Computed values

Q: What does rev-vdW-DF2//r2SCAN+rVV10 give for the reaction O-[C3H9Si]* + MoO2Cl2 → O-MoOCl2(O[C3H9Si])* at a full inhibitor layer of (diethylamino)trimethylsilane (bound by SiMe3(NEt2) + H* → SiC3H9* + C4H11N; 2.8 per nm²) on amorphous SiO2 with 4.1 OH per nm² (1.45 nm² cell) (remark: not checked against measurements; one patch of a glass that a learned potential made; the slab has a lower form)?
A: The apparent barrier (transition state vs. separated reactants) is 1.05 eV, the transition-state energy relative to the adsorbed state is 1.43 eV and the E(adsorbed products) − E(separated reactants) is -0.09 eV.

Task: estimate the ωB97M-V//r2SCAN+rVV10 result for the reaction [C6H6N]* + Hf(MeCp)2Me2 → Me* + [C6H6N]Hf(MeCp)2Me (Hf(MeCp)2Me2 = dimethylbis(methylcyclopentadienyl)hafnium) at a full inhibitor layer of aniline (bound by aniline + OH* → C6H6N* + H2O; 4.2 per nm²) on amorphous HfO₂ with 6.7×10¹⁴ OH/cm² (1.19 nm² cell) (remark: not checked against measurements; a higher saddle may lie on the way; from a constrained structure, not a true saddle; one patch of a glass that a learned potential made).
Answer: apparent barrier (transition state vs. separated reactants) 1.23 eV

Q: What does rev-vdW-DF2//r2SCAN+rVV10 give for the reaction O-AlMe2* + O3 → O-AlMe(OOOMe)* (oxidant's insertion; following O-H* + AlMe3 → O-AlMe2* + CH4; the grafted Al is bonded to one O and one OH of the surface) on α-phase Al₂O₃(0001) surface after hydroxylation, with an areal density of bridging OH of 15.3 nm⁻² (1.37 nm² cell) (remark: not checked against measurements; a barrierless path may exist; a lower path may exist; a spin crossing wasn't calculated; its electronic state is in doubt; one determinant describes ozone poorly)?
A: The apparent activation energy (TS relative to the separated reactants) is -1.01 eV and the reverse activation energy is 2.24 eV.

Task: estimate the RPBE//r2SCAN+rVV10 result for the reaction C4H11OSi* + H2O → SiMe3(OMe) + OH* at a full inhibitor layer of methoxytrimethylsilane (bound by SiMe3(OMe) → SiC4H11O* + ½ H2; 2.5 per nm²) on bare (0001) face of ruthenium (1.57 nm² cell) (remark: r2SCAN+rVV10 missed its lab check on layers' densities and losses; some of the layer's molecules broke further as it was packed).
Answer: apparent barrier (transition state vs. separated reactants) 0.84 eV, E(adsorbed products) − E(separated reactants) 0.15 eV, reaction energy to the fully separated products, referenced to the separated reactants -1.00 eV, ΔE, separated reactants → separated products, annealed surface -1.23 eV and ΔE_des (gaseous product) -1.15 eV

Task: estimate the r2SCAN+rVV10 result for the reaction Mo(CO)6 → Mo(CO)5* + CO* at a full inhibitor layer of acetylacetone (enol) (bound by Hacac → C5H7O2* + ½ H2; 2.7 per nm²) on bare (110) face of tungsten (1.48 nm² cell) (remark: not checked against measurements; from a constrained structure, not a true saddle; other bonds change too; the inhibitors move aside, over an unknown barrier; the top may be a constrained point on the way into the layer).
Answer: apparent barrier (transition state vs. separated reactants) 1.32 eV and change in transition-state energy due to the inhibitor (inhibited − uninhibited, most favorable site on each) 6.92 eV

Task: estimate the rev-vdW-DF2//r2SCAN+rVV10 result for the reaction [C11H19O2]* + HfCl4 → Cl* + [C11H19O2]HfCl3 at a full inhibitor layer of 2,2,6,6-tetramethyl-3,5-heptanedione (enol) (bound by Hthd + NH2* → C11H19O2* + NH3; 1.7 per nm²), less one molecule per cell, on amorphous Si3N4 with 4.3 NH2 and 4.3 NH per nm² (1.16 nm² cell) (remark: not checked against measurements; its edge-sharing tetrahedra may be unusually reactive; one patch of a glass that a learned potential made; the reference layer relaxed to a lower form; the slab has a lower form).
Answer: apparent barrier (transition state vs. separated reactants) 0.72 eV, transition-state energy relative to the adsorbed state 2.40 eV, E(adsorbed products) − E(separated reactants) -1.24 eV and reaction energy to the fully separated products, referenced to the separated reactants -0.50 eV